PBE0 run on AuCuF6 (space group R-3) (remark: doubtful) finished: theoretical band gap = 1.15 eV
PBEsol run on tetragonal Sr2Fe2OSe2F2 (space group I4/mmm, #139), at 4 GPa finished: lowest optical phonon at the zone centre (negative if imaginary) = 83.04 cm⁻¹
LDA run on tetragonal YTi2Mn3 intermetallic (space group P4/mmm, #123) (remark: doubtful) finished: density of states within about 0.2 eV of the Fermi level = 1.327 states/eV per atom, spin polarisation near the Fermi level = -38.54 %, largest spin moment on one atom = 2.330 μB
r2SCAN+SOC run on trigonal Hg2PtCu3 intermetallic (space group P-3m1, #164) finished: density of states within about 0.2 eV of the Fermi level = 0.317 states/eV per atom
r²SCAN run on monoclinic Ba2BiNbO6 (barium bismuth niobium oxide) (space group C2/m, #12), +1.6% [001] uniaxial strain, lateral dimensions fixed finished: mean distance to the nearest neighbour = 2.185 Å, shortest distance from Ba to its first shell of neighbours = 2.735 Å, longest distance from Ba to its first shell of neighbours = 2.864 Å
GAM run on cubic KPN2 (space group Fd-3m, #227) finished: lowest optical phonon at the zone centre (negative if imaginary) = -216.7 cm⁻¹, mean electronic relative permittivity = 4.111, long-wavelength refractive index (mean over directions) = 2.027, birefringence (extraordinary less ordinary index) = 0.000
vdW-DF2 run on tetragonal Ba2Al intermetallic (space group I4/mmm, #139) finished: volume = 47.1 Å³ per atom
LDA run on V5Ni (space group P2/m), +1.5% biaxial strain in the (001) plane finished: volume = 12.2 Å³ per atom
LDA run on SrMg2Ti2O7 (space group Imm2) finished: hole mass (harmonic mean over directions) = 1.541 m_e
PBEsol+DMFT run on tetragonal Zr2VMoGa2 intermetallic (space group P-4m2, #115) finished: largest lasting moment of a d shell in the paramagnet = 0.256 μB, largest instantaneous moment of a d shell = 1.866 μB, mass enhancement of the quasiparticles = 1.128
r²SCAN run on MgGeSe2 (space group P63mc) finished: theoretical band gap = 1.46 eV
HSE06 run on Sc2PbSnO6 (space group R3), +1% biaxial strain in the (0001) plane finished: lowest optical phonon at the zone centre (negative if imaginary) = 77.62 cm⁻¹
vdW-DF-cx run on CrB4 (space group Pnnm) finished: density of states within about 0.4 eV of the Fermi level = 0.117 states/eV per atom
PET-OMat-S (machine-learned potential) run on MnCo2Ga3 (space group P4/mmm), -3.6% biaxial strain in the (110) plane (remark: without LO-TO splitting) finished: top optical phonon = 277 cm⁻¹
rSCAN run on rock-salt ScSe (space group Fm-3m) finished: energy of formation = -1.82 eV per atom
PET-OMat-S (machine-learned potential) run on monoclinic Zr2AlSi2 (zirconium aluminum silicide) (space group C2/c, #15) finished: shear modulus (Hill average) = 69.83 GPa, Young's modulus (Hill average) = 176.7 GPa, Poisson's ratio (Hill average) = 0.265, longitudinal speed of sound in a polycrystal = 6.528 km/s, transverse speed of sound in a polycrystal = 3.689 km/s, elastic Debye temperature = 473.3 K
PET-OMat-S (machine-learned potential) run on rhombohedral SrPbSe2 (strontium lead selenide) (space group R-3m, #166) (remark: without LO-TO splitting) finished: top optical phonon = 139 cm⁻¹
r²SCAN run on tetragonal Ga4Al2P3As3 (space group P-4m2, #115), [100] axis strained uniaxially by +1.5% finished: lowest optical phonon at the zone centre (negative if imaginary) = 61.73 cm⁻¹, mean electronic relative permittivity = 9.462, long-wavelength refractive index (mean over directions) = 3.076
r²SCAN run on AlInGa2P3As (space group Cm) finished: volume = 22.2 Å³ per atom
PBEsol run on tetragonal ScSbSe (space group P4/nmm, #129) finished: density of states within about 0.2 eV of the Fermi level = 0.396 states/eV per atom, shear modulus (Hill average) = 41.03 GPa, Young's modulus (Hill average) = 100.8 GPa, elastic constant C11 = 137.4 GPa, elastic constant C12 = 49.12 GPa, elastic constant C13 = 18.74 GPa
PET-OMat-S (machine-learned potential) run on orthorhombic Mn2AlIn3 intermetallic (space group Fmmm, #69) finished: elastic Debye temperature = 316.7 K
PBEsol run on trigonal AgLi2LaP2 (silver lithium lanthanum phosphide) (space group P-3m1, #164) finished: energy of formation = -0.84 eV per atom
MACE-MPA-0+D3(BJ) (machine-learned potential) run on trigonal In2Ga2S3Te (space group P3m1, #156) finished: volume = 26.7 Å³ per atom
SOGGA11 run on orthorhombic BaPdSn3 intermetallic (space group Fmm2, #42) finished: volume = 28.4 Å³ per atom
r2SCAN+SOC run on orthorhombic CsKAuAs (cesium potassium gold arsenide) (space group Ama2, #40) finished: theoretical band gap = 1.33 eV
PBEsol run on cubic MgRhAgGa intermetallic (space group F-43m, #216) finished: density of states within about 0.2 eV of the Fermi level = 0.454 states/eV per atom, mean Fermi velocity = 7.276 10⁵ m/s, shear modulus (Hill average) = 30.25 GPa, Young's modulus (Hill average) = 84.20 GPa, elastic constant C11 = 139.7 GPa, elastic constant C12 = 124.4 GPa
HSE06 run on orthorhombic Cu2ZnSiS2Se2 (space group Fmm2, #42), (001) in-plane biaxial strain of -3%, no out-of-plane cell relaxation (remark: doubtful: two programs disagree under PBEsol) finished: energy relative to the unstrained cell = 19.39 meV/atom
MACE-MPA-0 (machine-learned potential) run on In2Ga3P3Sb2 (space group R3m) finished: bulk modulus = 54 GPa
MACE-MPA-0 (machine-learned potential) run on tetragonal TaNbCo2Si2 (tantalum niobium cobalt silicide) (space group P-4m2, #115) finished: lowest optical phonon at the zone centre (negative if imaginary) = 113.5 cm⁻¹
HSE06 run on V2Nb5 (space group R-3m) finished: volume = 16.5 Å³ per atom
Stillinger-Weber (force field) run on HgZnSe2 (space group I-42d) finished: elastic constant C44 = 28.79 GPa, highest zone-centre vibration of the computed cell = 313.2 cm⁻¹, Poisson's ratio (Hill average) = 0.329, longitudinal speed of sound in a polycrystal = 3.571 km/s, transverse speed of sound in a polycrystal = 1.803 km/s, elastic Debye temperature = 205.0 K
r²SCAN run on orthorhombic Zn3SSeTe (space group Imm2, #44) finished: density = 5.130 g/cm³, mean distance to the nearest neighbour = 2.446 Å, lattice constant a = 4.061 Å, lattice constant b = 4.062 Å, lattice constant c = 17.06 Å, mean distance from the Zn site to its 4 nearest neighbours = 2.482 Å